DFT results

1. amorphous In-Ga-Zn oxide (In:Ga:Zn = 1:4:1), O atom (bonded to 1 In and 2 Ga; 3.16 Å from the defect) at an O vacancy (charge 0; the missing O was bonded to 1 Ga and 2 Zn; nearest metals Zn at 1.5 Å, Ga at 1.7 Å, Zn at 1.9 Å, Ga at 3.2 Å and In at 3.6 Å): HSE06 on r2SCAN geometries (remark: such values missed their lab check; a learned potential made the glass; includes a lasting rearrangement of the glass) ¹⁷O quadrupole coupling constant (C_Q) 6.13 MHz
2. fluorine-terminated m-ZrO2(-111) with a F surface density of 18.0 nm⁻², reaction Zr(CH3)2* + F* + CH4(g) → Zr(CH3)3* + HF(g) at a top Zr atom (originally bonded to 6 F; already out on the surface, 6.4 Å from its lattice site), in a rebuilt form of the surface, 1.33 nm² cell: HSE06-D3(BJ)//r2SCAN+rVV10 (remark: not checked against measurements; includes a rearrangement of the surface; the last uptake includes an O atom's return to its site; the surface has many rebuilt forms, and lower ones may exist; the surface is metastable, as it has a lower form) reaction energy of the ligand uptake step 2.27 eV
3. La- and W-codoped o-HfO2 (Pca2₁), La at 6.25% and W at 3.12% of the cation sublattice, stress-free, one quasi-random Hf29La2WO64 cell: DFT (r2SCAN) (remark: not checked against measurements) BH 194 GPa, modulus of rigidity (Hill average) 104 GPa
4. perovskite-type SrTiO3/CaTiO3 superlattice with (110) interfaces, 2 and 2 cation planes in turn, stress-free, space group P-1, pseudocubic axes a ≤ b, single domain at 0 K and fixed strain: DFT-LDA (remark: the same calculation in r2SCAN+rVV10 missed its lab check; functionals disagree over twofold along one direction; omits the quantum motion that keeps real SrTiO3 non-polar) mean static dielectric constant ε0 261, out-of-plane static dielectric constant 259, a-axis static dielectric constant 237, static dielectric tensor component εbb 254, static dielectric tensor component εcc 290
5. hydroxylated monoclinic HfO2(-111), with 2.3 terminal OH and 2.3 bridging OH per nm², band of the bend of OH bonded to Hf (one mode per cell) at the reacting site after the step O-H* + RuCp2 → O-Ru(C5H5)* + CpH, 1.3 nm² cell: DFT (PBEsol) (remark: not checked against measurements; the product may have lower forms) surface-normal component of the infrared intensity per cell 20 km/mol
6. bare β-Si3N4(10-10), intact adsorbed HBr, coverage 0.76 per nm²: r2SCAN on r2SCAN+rVV10 geometries (remark: at best metastable, as a reacted form is lower) vacuum-level shift upon adsorption (vs. the adsorbate-free surface) -0.69 eV
7. Mg- and Ta-codoped o-Hf0.5Zr0.5O2 (Pca2₁), Mg at 6.25% and Ta at 12.5% of the cation sublattice, stress-free, one quasi-random Hf13Zr13Ta4Mg2O64 cell, uniform polarization reversal through the tetragonal structure: DFT (r2SCAN) (remark: the same calculation in r2SCAN+rVV10 missed its lab check; the tetragonal structure is distorted; real films switch at far lower fields) Ec,int from the path's maximum slope, forward direction 10.1 MV/cm, intrinsic coercive field for backward switching, from the steepest slope of the energy path 11.7 MV/cm
8. bare Mo(110), Mg atom (bonded to 4 C, and to 3 Mo of the surface) of intact adsorbed MgCp2, coverage 0.89 per nm²: RPBE ΔSCF on r2SCAN+rVV10 geometries (remark: its lab check passed, but had no case like this; partly dissociated, with a bond stretched by over 18%; its calibration, in a metal, may not carry over) Mg 2p3/2 core-level binding energy (CLBE, Fermi-level reference, aligned to one measured peak) 49.77 eV